lutetium oxide (Lu2O3) (R-3c) / MACE-MPA-0+D3(BJ) (machine-learned potential) / GH: 81.73 GPa / Hill Young's modulus EH: 210.4 GPa / elastic stiffness constant C11: 301.7 GPa / elastic stiffness constant C12: 142.2 GPa / elastic stiffness constant C13: 99.17 GPa / elastic stiffness constant C33: 225.5 GPa; vs experiment: Lu2O3 (Ia-3): Young's modulus 178 GPa (ceramic); Lu2O3 (Mn2O3 type, Ia-3): shear modulus 69.31 GPa (polycrystal, 293 K, 96% dense, resonance)
AlRu2Ta (P4/mmm) / MACE-MPA-0 (machine-learned potential) / GH: 132.0 GPa / Hill Young's modulus EH: 340.2 GPa / elastic stiffness constant C11: 448.9 GPa / elastic stiffness constant C12: 174.1 GPa / elastic stiffness constant C13: 168.5 GPa / elastic stiffness constant C33: 495.9 GPa